First-principles data

## NbSi2 in P6222, interstitial C next to a vacancy of Nb, in a hole beside the vacant site
r²SCAN results
remark: not checked against measurements
ΔE_f relative to the most stable C site (Nb-rich limit set by E_f = 0 for a native defect): 4.30 eV
ΔE_f relative to the most stable C site (Si-rich limit set by E_f = 0 for a native defect): 0.00 eV
ΔE_f relative to the most stable C site (midpoint chemical potentials): 1.41 eV

## rutile GeO2 in P42/mnm, Hg on Ge's site, in its lowest form at each charge
r²SCAN results
remark: the supercell may bias an open shell's anisotropy; not checked against measurements
lowest principal value of the elastic dipole tensor for q = -1, E_F = E_VBM (positive = expansive): 16.4 eV
intermediate principal component of the defect elastic dipole in charge state -1, Fermi energy at the valence-band maximum, positive for a defect that expands the host: 27.7 eV
P_max(q = -1, E_F = E_VBM), largest eigenvalue of the elastic dipole tensor (positive = expansion): 32.8 eV